Simulation summary

Crystal & Symmetry & Theory & Bulk modulus [GPa] \\
\hline
K$_{24}$Cs$_{5}$ & I$\bar{4}$3m, no. 217 & r²SCAN & 3 \\
Pt$_{3}$Ni$_{5}$O$_{12}$ & P1, no. 1 & r²SCAN & 219 \\